Simulation summary

NiMnS3 in R-3
functional: r2SCAN
nearest neighbours (Mn–S): 2.30 Å
nearest neighbours (Ni–S): 2.31 Å

YScRhPt in P4mm
functional: r2SCAN
nearest neighbours (Sc–Rh): 2.80 Å
nearest neighbours (Sc–Pt): 2.83 Å
nearest neighbours (Y–Rh): 2.98 Å

Ba2LaSbO6 in Fm-3m
functional: r2SCAN
nearest neighbours (Sb–O): 1.99 Å
nearest neighbours (La–O): 2.34 Å
nearest neighbours (Ba–O): 3.07 Å

Fe6CoPd12 in R-3
functional: r2SCAN
nearest neighbours (Fe–Pd): 2.63 Å
nearest neighbours (Co–Pd): 2.74 Å

TaIr2Pd in P4/mmm
functional: r2SCAN
nearest neighbours (Ir–Pd): 2.75 Å
nearest neighbours (Ta–Ir): 2.75 Å

Pd5Pt3 in I-4m2
functional: r2SCAN
nearest neighbours (Pd–Pt): 2.75 Å
nearest neighbours (Pd–Pd): 2.76 Å

LaFe9Al2 in P4/mbm
functional: r2SCAN
nearest neighbours (Fe–Fe): 2.43 Å
nearest neighbours (Fe–Al): 2.73 Å
nearest neighbours (La–Fe): 3.10 Å

Hf2ZrZn6 in P6/mmm
functional: r2SCAN
nearest neighbours (Zn–Zn): 2.45 Å
nearest neighbours (Hf–Zn): 2.93 Å
nearest neighbours (Zr–Zn): 2.93 Å